Calculated properties

At the SevenNet-l3i5 (machine-learned potential) level, the neutral bismuth vacancy (site 1 of 3) in tsumoite (BiTe) (supercell of 36 atoms, under tellurium-rich conditions) (remark: doubtful: it includes the strain energy of another functional's geometry) shows an E_form of 0.28 eV.

According to PBEsol, a neutral magnesium-on-aluminum antisite defect in Mg2AlN2I in No. 119 (relative to the pure elements, supercell of 30 atoms) has an E_form of 0.91 eV.

According to LDA, a neutral S vacancy in TlYS2 in R-3m (28-atom cell, from the pure elements) (remark: doubtful: it includes the strain energy of another functional's geometry) has an E_form of 4.18 eV.

At the vdW-DF-C09 level, a neutral N vacancy (site 4 of 4) in Ge3Si3N8 in Imm2 (28-atom cell, from the pure elements) (remark: doubtful: it includes the strain energy of another functional's geometry) shows an E_form of 4.68 eV.

According to MACE-MPA-0 (machine-learned potential), a neutral zirconium-on-aluminum antisite defect in Zr2AlC MAX phase (relative to the pure elements, supercell of 32 atoms) has an E_form of 0.66 eV.

At the PET-OMat-S (machine-learned potential) level, a neutral calcium-on-zinc antisite defect (site 2 of 3) in CaZnO2 in No. 156 (relative to the pure elements, supercell of 36 atoms) shows an E_form of -3.43 eV.

At the PBE+D3(BJ) level, the neutral antimony vacancy (site 1 of 2) in Sb2As2Se3Te3 in No. 8 (relative to the pure elements, supercell of 30 atoms) shows an E_form of 1.94 eV.

According to PBE, neutral interstitial cesium in CsCl-type CsI in No. 221 (supercell of 32 atoms, under cesium-rich conditions) has an E_form of 2.51 eV.

At the PBE+D3(BJ) level, a neutral selenium-on-sulfur antisite defect (next to 3 V) in WVS2Se2 in No. 156 (relative to the pure elements, supercell of 24 atoms) shows an E_form of 0.51 eV.

At the MACE-MPA-0 (machine-learned potential) level, a neutral Ta-on-Nb antisite in TaNbN2 in Pmm2 (32-atom cell, from the pure elements) shows an E_form of -0.05 eV.

According to PBEsol, the neutral iridium vacancy (site 3 of 4) in Ir7Pt in No. 65 (supercell of 32 atoms, under iridium-rich conditions) has an E_form of 1.79 eV.

At the optB88-vdW level, the neutral selenium vacancy (next to 3 Ta) in TaMoS2Se2 in No. 160 (relative to the pure elements, supercell of 24 atoms) (remark: doubtful: it includes the strain energy of another functional's geometry) shows an E_form of 2.25 eV.

At the AM05 level, the neutral arsenic vacancy in Li6SbAs in No. 166 (relative to the pure elements, supercell of 32 atoms) shows an E_form of 3.81 eV.

At the PBEsol level, the neutral yttrium vacancy in YSc2InN4 in No. 119 (relative to the pure elements, supercell of 32 atoms) shows an E_form of 9.00 eV.

According to MACE-MPA-0 (machine-learned potential), the neutral nitrogen vacancy (site 3 of 4) in SnGe2Si3N8 in No. 5 (relative to the pure elements, supercell of 28 atoms) has an E_form of 1.55 eV.

According to PET-OMat-S (machine-learned potential), a neutral Sr interstitial in SrGe2 in P-3m1 (27-atom cell, Sr-rich) has an E_form of 3.11 eV.